DFT results

DFT (LDA) run on quartz (SiO2) [#154] finished: relative permittivity ε_r (electronic contribution, averaged over directions) = 2.497; vs experiment: electronic permittivity 2.4 (α-quartz)
optB86b-vdW run on Pb3Ge7C2 [#8] finished: heat of formation = 0.56 eV atom⁻¹
PBE+D3(BJ) run on SnBaO2Te [#123] finished: volume per atom = 22.4 Å³ per atom
DFT (LDA) run on Ti2S3O [Amm2], -0.8% uniaxial strain along [010] finished: density of states at the Fermi level = 0.071 states/eV per atom, uniaxial normal stress (compression negative) = -1.771 GPa
PBE+U run on CrTlK2F6 [#225] finished: net magnetic moment μ = 0.30 μ_B/atom
PBE+D3(BJ) run on ordered In0.75Ga0.25Se0.5S0.5 [#160], (0001) biaxial strain, ε = -1% finished: cell parameter a = 3.847 Å, unit-cell edge length c = 48.86 Å, density = 5.061 g/cc, ⟨d_NN⟩ = 2.544 Å, minimum first-shell distance around In = 2.528 Å, longest center-to-vertex distance in the In coordination polyhedron = 2.787 Å
DFT-r2SCAN run on VO2 [#26], external pressure of 3 GPa (remark: not the ground state; doubtful: the cells may differ in a second way, such as a distortion that only some of them made, so their differences needn't come from the stated change) finished: calculated electronic band gap = 0.00 eV; vs experiment: VO2 (P21/c) at ambient pressure: band gap 0.6 eV
SCAN run on NbTiN2 [#123], -1.6% axial strain in the [001] direction finished: volume per atom = 10.0 Å³ per atom
DFT-r2SCAN run on RuAl3Ta4 [#229] finished: heat of formation = -0.01 eV atom⁻¹
DFT-PBE run on Sb2RuFeO6 [#25] (remark: doubtful) finished: heat of formation = -0.95 eV atom⁻¹
HSE06@PBE run on Sn2Ge2SeTe3 [Cm], +1.6% uniaxial strain along [001], other dimensions held finished: calculated smallest direct gap = 0.732 eV
DFT-PBE run on NaPSSe [R3m] (remark: without LO-TO splitting) finished: top zone-centre optical mode = 335 cm^-1